Computed values

step in which adsorbed Al(CH₃)₃I and adsorbed ScI₂ react to give adsorbed Al(CH₃)₂I and adsorbed Sc(CH₃)I₂ on Al/Sc-terminated Al₃Sc(111) by RPBE//rev-vdW-DF2 (remark: this method puts whole depositions too far uphill; an adsorbate has partly split) => ΔrE for separately adsorbed species -0.37 eV
CH₃NH* → CH₃* + NH* on the Si-terminated (10-11) surface of hexagonal MoSi₂ by optB88-vdW//rev-vdW-DF2 (remark: not checked against measurements) => ΔrE for separately adsorbed species -0.35 eV
reaction RuCp2* → Ru(cyclo[CCHCHCHCH])(Cp)* + H* on Ru(0001) by RPBE//rev-vdW-DF2 (remark: this method puts whole depositions too far uphill) => ΔrE for separately adsorbed species -1.73 eV
reaction Ti(C2H4)CpCl2* → TiCpCl2* + C2H4* on Al-terminated Al3Ti(110) by r2SCAN+rVV10//rev-vdW-DF2 (remark: this method puts whole depositions too far uphill; may include the slab's own magnetism) => ΔrE for separately adsorbed species -0.76 eV